Mg4IrCu (P4/mmm), neutral C interstitial, 24-atom cell / r2SCAN / largest shift of a host atom: 0.199 Å